Q: What does DFT (r2SCAN) give for LaPt3Si (space group #99)?
A: The plasma frequency is 4.45 eV, the rms Fermi velocity is 4.79 ×10⁵ m/s, the resistivity times mean free path is 13.6 ×10⁻¹⁶ Ω m², the lowest plasma frequency is 3.99 eV, the highest plasma frequency is 5.25 eV and the resistivity times mean free path along best axis is 11.0 ×10⁻¹⁶ Ω m².

Task: estimate the DFT (r2SCAN) result for CaSi(PO4)2 (space group #12).
Answer: hole mass (at 10° from [101]) 33 m_e and hole mass (across that direction) 1.2 m_e

Q: What does r2SCAN+U give for Cu2Mn3O8 (space group #5)?
A: The formation energy is -1.49 eV/atom.

Q: What does DFT (r2SCAN) give for Nb3MnIr4 (space group #51)?
A: The field gradient Vzz (Mn) is -1.49 ×10²¹ V/m², the field gradient's asymmetry (Mn) is 0.43, the quadrupole coupling size (Mn) is 11.9 MHz and the highest NQR line (Mn) is 3.46 MHz.

Q: What does r2SCAN+SOC give for ordered PbSe0.2S0.8 (space group #139)?
A: The valence spin splitting is 0.00 meV, the valence spin splitting coefficient α is 0.00 eV Å, the conduction spin splitting is 0.00 meV and the conduction spin splitting coefficient α is 0.00 eV Å.

Q: What does r2SCAN+rVV10 give for Rb2Y2ZrSe6 (space group #12)?
A: The electron mass (along b) is 0.47 m_e, the electron mass (at 2° from the normal to the bc plane) is 0.81 m_e and the electron mass (at 2° from c) is 1.8 m_e.

Task: estimate the DFT (r2SCAN) result for Rb3Li2GaF9 (space group #164).
Answer: nearest neighbours (Ga–F) 1.91 Å, nearest neighbours (Li–F) 2.08 Å and nearest neighbours (Rb–F) 2.85 Å

Q: What does DFT (r2SCAN) give for AgAu2Zn4 (space group #166)?
A: The nearest neighbours (Au–Zn) is 2.56 Å and the nearest neighbours (Ag–Zn) is 2.70 Å.

Q: What does hybrid DFT (HSE06) give for C12H10Li2N4O10 (space group #11)?
A: The calculated least direct gap is 4.05 eV and the calculated band gap with spin-orbit coupling is 3.93 eV.

Q: What does DFT (r2SCAN) give for Nb3Rh2Ir (space group P4/mmm)?
A: The shear modulus is 89.8 GPa, the Young's modulus is 240 GPa, the Poisson ratio is 0.34, the density is 11.9 g/cm³, the hydrostatic bulk modulus is 248 GPa and the universal anisotropy index is 1.4.

Q: What does r2SCAN+rVV10 give for Nb2PtSe2S4 (space group C2/m)?
A: The colour CIELAB (L*) is 64, the colour CIELAB (a*) is 1, the colour CIELAB (b*) is -1 and the colour CIELAB (C*) is 2.

Task: estimate the DFT (r2SCAN) result for Y2MgRu (space group P4/mmm).
Answer: resistivity times mean free path along worst axis 22.4 ×10⁻¹⁶ Ω m²

Q: What does DFT (r2SCAN) give for Pd8Cu2Ga (space group #12)?
A: The field gradient Vzz (Cu) is -0.73 ×10²¹ V/m², the field gradient's asymmetry (Cu) is 0.44, the quadrupole coupling size (Cu) is 3.86 MHz, the highest NQR line (Cu) is 1.99 MHz, the field gradient Vzz (Ga) is 1.57 ×10²¹ V/m² and the field gradient's asymmetry (Ga) is 0.53.

Q: What does r2SCAN+U give for Ba3MnSb2O9 (space group #15)?
A: The sizes of spin moments (with spin-orbit coupling, Mn) is 4.21 μB.

Task: estimate the hybrid DFT (HSE06) result for FrTi3F9 (space group C2/m).
Answer: calculated band gap 0.00 eV

Q: What does DFT (r2SCAN) give for Y3Pd4Sn4 (space group #71)?
A: The mean Bader charge (Y) is 1.69 e, the mean Bader charge (Pd) is -0.91 e and the mean Bader charge (Sn) is -0.36 e.

Q: What does DFT (r2SCAN) give for L21 Co2TiGe?
A: The states at the Fermi level is 0.20 per eV per atom.

Task: estimate the r2SCAN shifted to the HSE06 gap result for EuSi(PO4)2 (space group #12).
Answer: refractive index at long wavelengths 1.64, electronic permittivity 2.70, refractive index at 589 nm 1.66, birefringence at long wavelengths 0.028, birefringence at 589 nm 0.028 and Abbe number 63

Task: estimate the r2SCAN+rVV10 result for C22H24La2O16 (space group P-1).
Answer: elastic constant (C44) 10.8 GPa, elastic constant (C55) 1.2 GPa, elastic constant (C66) 6.6 GPa, elastic constant (C14) -4.0 GPa, elastic constant (C15) -2.8 GPa and elastic constant (C16) 0.4 GPa

Task: estimate the hybrid DFT (HSE06) result for Rb3UI2Cl6 (space group #12).
Answer: sizes of the largest moments within atomic spheres (U) 1.08 μB

Task: estimate the DFT (r2SCAN) result for ZrMn3 (space group #166).
Answer: elastic constant (C11) 176 GPa, elastic constant (C12) 24.9 GPa, elastic constant (C13) 34.5 GPa, elastic constant (C33) 181 GPa, elastic constant (C44) 63.2 GPa and elastic constant (C14) 2.7 GPa

Q: What does r2SCAN+rVV10 give for Rb8Au3Br4Cl (space group R-3m)?
A: The energy above hull is 50 meV/atom, the cohesive energy is 2.91 eV/atom, the density is 4.28 g/cm³ and the formation energy with spin-orbit coupling is -1.298 eV/atom.

Q: What does DFT (r2SCAN) give for the 119Sn Mössbauer spectrum of La2Rh2Sn (space group #15)?
A: The isomer shift against CaSnO3 or SnO2 (Sn) is 1.72 mm/s, the quadrupole splitting (Sn) is -0.24 mm/s, the field gradient Vzz (Sn) is 2.91 ×10²¹ V/m² and the field gradient's asymmetry (Sn) is 0.28.

Task: estimate the DFT (r2SCAN) result for Ta3VRu2 (space group Cmmm).
Answer: permittivity at 633 nm (ε1) 0.45 and permittivity at 633 nm (ε2) 34

Q: What does DFT (r2SCAN) give for CaAu2In4 (space group Cmmm)?
A: The absorption of a small sphere in water (400 to 700 nm) is 8.7 μm²/μm³ and the absorption of a small sphere in water (700 to 1350 nm) is 2.3 μm²/μm³.

Q: What does r2SCAN+rVV10 give for C4H4N6S4Zn (space group P212121)?
A: The gap slope with pressure is -99.8 meV/GPa, the calculated gap slope with log volume is 1.78 eV, the calculated least direct gap slope with log volume is 1.99 eV and the hydrostatic bulk modulus is 17.8 GPa.

Q: What does r2SCAN+rVV10 give for YbMn2Sb2 (space group #164)?
A: The bulk over shear modulus is 1.74, the longitudinal sound speed is 3.60 km/s, the transverse sound speed is 2.05 km/s, the mean sound speed is 2.28 km/s, the Debye temperature is 232 K and the minimum lattice thermal conductivity is 0.50 W/(m K).

Task: estimate the DFT (r2SCAN) result for TiFe5 (space group #65).
Answer: states at the Fermi level per eV per atom of its element (Ti 3d) 0.46 and states at the Fermi level per eV per atom of its element (Fe 3d) 0.57

Q: What does DFT (r2SCAN) give for Sr2Cu4InGa3 (space group #115)?
A: The electrons per atom (filled shells, Ga 4s) is 1.5, the band centre from the Fermi level (filled shells, Ga 4s) is -6.18 eV, the electrons per atom (filled shells, Ga 4p) is 2.7 and the band centre from the Fermi level (filled shells, Ga 4p) is -2.33 eV.

Task: estimate the DFT (r2SCAN) result for La3NiAg (space group #12).
Answer: mean Bader basin volume (La) 29.6 Å³, mean Bader basin volume (Ni) 21.2 Å³ and mean Bader basin volume (Ag) 32.5 Å³

Q: What does DFT (r2SCAN) give for CaRuRhAs2 (space group #119)?
A: The nearest neighbours (Rh–As) is 2.42 Å, the nearest neighbours (Ru–As) is 2.42 Å and the nearest neighbours (Ca–As) is 3.24 Å.

Q: What does DFT (r2SCAN) give for Cu3VTe3Se (space group R3m)?
A: The mean Bader basin volume (Cu) is 15.7 Å³, the mean Bader basin volume (V) is 11.3 Å³, the mean Bader basin volume (Te) is 36.4 Å³ and the mean Bader basin volume (Se) is 30.3 Å³.